r²SCAN predicts that Hf₄NiPt₃ (Pm) has a C11 of 254 GPa, a C12 of 166 GPa, a C13 of 151 GPa, a C22 of 265 GPa, a C23 of 152 GPa and a C33 of 205 GPa.